First-principles data

| compound | space group | functional | remark | net moment [μB/atom] |
|---|---|---|---|---|
| L21 Rh2MnAl | - | DFT-r2SCAN | - | 0.00 |
| RaSiTeSe2 | Pnma, No. 62 | DFT-r2SCAN | - | 0.00 |
| CsSbTe2 | R3m | r2SCAN+rVV10 | - | 0.00 |
| Ti2Tl2N | P63/mmc | DFT-r2SCAN | - | 0.00 |
| SrBePH | P3m1, No. 156 | DFT-HSE06 | - | 0.00 |
| La12Mo11ReON35 | P1 | HSEsol | - | 0.00 |
| La3Y2Al3O12 | Ia-3d, No. 230 | DFT-HSE06 | - | 0.00 |
| Li8Ga3C18 | P3m1, No. 156 | r2SCAN+rVV10 | - | 0.00 |
| RbSc4Zr3N8 | C2/m, No. 12 | DFT-r2SCAN | - | 0.00 |
| InNHF | P21 | HSE06+D3 | - | 0.00 |
| TlB2C6 | P6/mmm, No. 191 | DFT-r2SCAN | - | 0.00 |
| ZrTl2 | P4/mmm, No. 123 | DFT-r2SCAN | - | 0.00 |
| TbNi2Sb2 | P4/nmm, No. 129 | DFT-r2SCAN | 4f moments left out | 0.00 |
| Y6Sc13Pt45 | R3m, No. 160 | DFT-r2SCAN | the magnetic order is undecided | 0.01 |
| Cs2Li2SeS | P4/nmm, No. 129 | DFT-HSE06 | - | 0.00 |
| BiVWO7 | P21 | r2SCAN+rVV10 | - | 0.00 |
| Cs2Tl2Pb | C2/c, No. 15 | DFT-r2SCAN | - | 0.00 |
| AgMgPS4 | Pc | r2SCAN+rVV10 | - | 0.00 |
| Sc8RuPd5CuAu | P4/nmm, No. 129 | DFT-r2SCAN | - | 0.04 |
| Li2MgPd2 | I4/mmm, No. 139 | DFT-r2SCAN | - | 0.00 |
| MnSc14HfO24 | P-1, No. 2 | DFT-r2SCAN | the magnetic order is undecided | 0.12 |
| tungsten(IV) telluride (WTe2) | C2/m, No. 12 | r2SCAN+rVV10 | - | 0.00 |
| Li4BeO3 | Cccm, No. 66 | DFT-r2SCAN | - | 0.00 |
| Gd7Cu16ZnO32 | P1, No. 1 | r2SCAN+U | the magnetic order is undecided | 0.11 |